formula  space group  case  theory  remark  result
Lu3Co2Zn  P4/mmm  on the lattice of Y3Co2Zn  GGA-PBEsol  -  near-Fermi-level density of states (DOS, window half-width ≈ 0.2 eV) 0.578 states/eV per atom; spin polarization around the Fermi energy 6.24 %; modulus of rigidity (Hill average) 42.33 GPa; E_Hill 104.4 GPa; elastic stiffness constant C11 136.6 GPa; elastic stiffness constant C12 26.69 GPa
BeTe  F-43m  +6.75% shear strain between [110] and [001]  DFT-LDA  -  energy relative to the unstrained structure 16.18 meV per atom; shear component of the stress tensor 3.553 GPa
LaNiAl  C2/m  -  GGA-PBEsol  -  atomic volume 20.2 Å³ per atom
RbGaAsH  P63mc  -  r²SCAN  -  ΔE_f -0.49 eV atom⁻¹
LiSr2AuO4  P4/mmm  -  DFT-LDA  -  Debye characteristic temperature from elastic data 400.3 K
LaNiSb  P63/mmc  +3.6% biaxial strain in the (10-10) plane, other dimensions held  PBEsol+DMFT  -  maximum PM-phase persistent d-shell moment 0.068 Bohr magnetons; largest instantaneous d-shell magnetic moment 0.972 Bohr magnetons; mass enhancement m*/m 1.190
LiN3  R-3m  +2.25% shear strain between [0001] and [1-100]  SCAN+rVV10  -  computed band gap E_g 3.79 eV
Ni4Rh  I4/m  -  PBEsol+SOC  -  computed band gap E_g 0.00 eV
Mo4CuGeC2  P-6m2  -  HSE  -  near-Fermi-level density of states (DOS, window half-width ≈ 0.2 eV) 0.402 states/eV per atom; modulus of rigidity (Hill average) 94.66 GPa; E_Hill 248.3 GPa; elastic stiffness constant C11 364.2 GPa; elastic stiffness constant C12 134.8 GPa; elastic stiffness constant C13 176.6 GPa
Ba2HgP2  Cmc21  -  GGA-PBEsol  -  hole effective mass (harmonic mean over directions) 0.280 m_e
ZnAl2SnN4  Pm  -  r²SCAN  -  atomic volume 11.9 Å³ per atom
HfZr3Co4Pd4In4  P-43m  -  mBEEF  -  net magnetic moment μ 0.45 μB/atom
CrCoGe  P-62m  -  GGA-PBEsol  doubtful  spin polarization around the Fermi energy 38.83 %
Ge3Sn2Se2Te3  C2/m  -  DFT-LDA  -  ΔE_f -0.15 eV atom⁻¹
VAu6Zn  P4/mmm  -  GGA-PBEsol  -  ΔE_f -0.03 eV atom⁻¹
ordered GaP0.75As0.25  I-42m  -  PET-OMat-S (machine-learned potential)  -  ΔE_f -0.39 eV atom⁻¹
Pb3Mg2Se2Te3  R3m  -  PET-OMat-S (machine-learned potential)  -  atomic volume 29.6 Å³ per atom
BaCuPSe4  I-4  lattice parameters set to BaCuPS4 values  r2SCAN0  -  computed band gap E_g 2.99 eV
Sr2CoNbO6  Fm-3m  -  r²SCAN  -  atomic volume 11.7 Å³ per atom
LaY3Zn3Ga  R3m  R3m configuration, 50% heteroatomic pairs  r²SCAN  -  a-axis lattice constant 5.106 Å; c-axis lattice parameter 25.19 Å; theoretical density 5.881 g/cm³; mean nearest-neighbour (NN) spacing 3.095 Å
Sc3As2S  P-3m1  -  LAK  -  ΔE_f -1.64 eV atom⁻¹
α-carbon monoxide  -  under 0.5 GPa pressure  rev-vdW-DF2  -  atomic volume 19.0 Å³ per atom
Co4ZnIn3  P4/mmm  -  r2SCAN+rVV10  -  near-Fermi-level density of states (DOS, window half-width ≈ 0.2 eV) 0.538 states/eV per atom
ZrPt7  Fm-3m  +3% strain applied along the [111] axis  r²SCAN  -  a-axis lattice constant 8.007 Å; theoretical density 18.87 g/cm³; mean nearest-neighbour (NN) spacing 2.794 Å; minimum first-shell distance around Pt 2.794 Å; d_max from Pt to its first coordination shell 2.868 Å; average lateral strain -0.919 %